Computed values

Q: What does r²SCAN give for V substituting for Mo in MoNi5 in F-43m (12.5% V)?
A: The lattice constant a is 6.464 Å, the mean distance from the doped site to its 16 nearest neighbours is 2.704 Å and the change in volume per atom is -0.261 %.

Task: estimate the optB88-vdW result for substitutional phosphorus on the nitrogen site in tetragonal LaIrSiN in P4/nmm (1/8 substitution).
Answer: density of states within about 0.4 eV of the Fermi level 0.285 states/eV per atom

Task: estimate the PBEsol result for substitutional vanadium on the cobalt site in C15 NbCo2 in Fd-3m (1/16 substitution) (remark: doubtful: the average over energy may be far from the value at the Fermi level itself, and can even change the other way).
Answer: density of states within about 0.4 eV of the Fermi level 1.437 states/eV per atom

Task: estimate the EAM (force field) result for Fe3PdNi6 in P21/m.
Answer: lowest optical phonon at the zone centre (negative if imaginary) 78.08 cm⁻¹

Q: What does HSE06+D3(BJ) give for a neutral S vacancy (next to 3 Sn) in TaSn3S4Se4 in P2/m (24-atom cell)?
A: The density of states within about 0.4 eV of the Fermi level is 0.223 states/eV per atom.

Q: What does PET-OMat-S (machine-learned potential) give for Sb substituting for As (site 1 of 3) in Al6PAs5 in C222 (1 in 10)?
A: The substitution energy is 0.90 eV.

Q: What does OFR2 give for a neutral missing iridium atom in orthorhombic RuIrO4 in Cmmm (supercell of 24 atoms)?
A: The density of states within about 0.4 eV of the Fermi level is 0.538 states/eV per atom.

Q: What does PBEsol give for the (001) surface of Co2C in Pnnm (5.7 Å film)?
A: The work function is 5.07 eV.

Task: estimate the r²SCAN result for the (100) surface plane of orthorhombic Zr2PtSi2 in Immm (t_film = 7.6 Å).
Answer: surface energy 2.31 J/m²

Q: What does LDA give for the (10-11) surface of RhPd in P-3m1 (9.1 Å film)?
A: The density of states within about 0.2 eV of the Fermi level is 1.940 states/eV per atom.

Q: What does HSE06 give for a neutral missing antimony atom in cubic Sr4Sb3 in I-43d (supercell of 28 atoms, under strontium-rich conditions) (remark: doubtful: it includes the strain energy of another functional's geometry)?
A: The formation energy is -2.59 eV.

Task: estimate the rev-vdW-DF2 result for tetragonal Th3ZrN4I4 in I4mm (remark: doubtful).
Answer: hole mass (harmonic mean over directions) 0.522 m_e

Task: estimate the HSE03 result for tetragonal Ag9Cu in P4/mmm.
Answer: calculated band gap 0.00 eV

Task: estimate the r²SCAN+rVV10 result for Fe substituting for Al in Ta2MoAlN2 in P4/nmm (1 in 8) (remark: doubtful: it includes the strain energy of another functional's geometry).
Answer: substitution energy -0.42 eV

Task: estimate the r²SCAN result for a neutral missing tellurium atom (site 3 of 6) in triclinic Cd4Hg3SeTe6 in P1 (28-atom supercell, referenced to the pure elements).
Answer: formation energy 1.76 eV

Q: What does HSE12 give for neutral copper on the gallium site (4-fold site) in triclinic Ca3Cu8Ga3 in P-1 (supercell of 28 atoms)?
A: The density of states within about 0.4 eV of the Fermi level is 0.301 states/eV per atom.

Q: What does r²SCAN give for Ge substituting for Al (site 2 of 2) in AgCu15Al4 in P4/mmm (25% Ge)?
A: The mean distance from the doped site to its 12 nearest neighbours is 2.587 Å and the change in volume per atom is 0.380 %.

Q: What does r²SCAN+D3(BJ) give for BiTeSe4 in P2/m?
A: The lattice constant a is 6.551 Å, the lattice constant b is 3.936 Å, the lattice constant c is 6.880 Å, the density is 6.545 g/cm³, the mean distance to the nearest neighbour is 2.815 Å and the β of the conventional cell is 111.1 °.

Q: What does PBEsol give for rhombohedral MnPt2Al4 in R-3m?
A: The net magnetic moment is 0.27 μB per atom.

Task: estimate the PBEsol result for substitutional aluminum on the indium site in rock-salt indium monoarsenide (1/16 substitution) (remark: doubtful).
Answer: density of states within about 0.4 eV of the Fermi level 0.540 states/eV per atom

Q: What does WC give for the (110) surface plane of tetragonal TiNb in P4/mmm (t_film = 12.1 Å) (remark: doubtful: it includes the strain energy of another functional's geometry)?
A: The surface energy is 2.13 J/m².

Q: What does PBEsol give for the (11-20) surface of LaNiO6I in P312 (5.2 Å film)?
A: The electron affinity is 5.75 eV.

Q: What does HSE06 give for monoclinic ZnAuAg3 in Cm (remark: doubtful: it includes the strain energy of another functional's geometry)?
A: The formation energy is -0.07 eV per atom.

Task: estimate the r²SCAN result for the (001) surface plane of tetragonal YScN2 in I41/amd (t_film = 7.0 Å).
Answer: calculated band gap 0.75 eV